Calculated properties

hybrid DFT (HSE06) gives NbTaGe (#139) a heat of formation of -0.42 eV atom⁻¹.
r²SCAN+SOC predicts that SrLa3Mg4 (#139) (remark: doubtful: it includes the strain energy of another functional's geometry) has a heat of formation of -0.09 eV atom⁻¹.